Compound; Space group; Method; Remark; Mixing energy relative to HfTiO4 and ZrTiO4 in the Pmmm structure [meV per atom]
orthorhombic hafnium zirconium titanium oxide (HfZrTi2O8); Pmmm, #47; PBEsol; doubtful: the cell and its end members may not have kept one structure; 0.199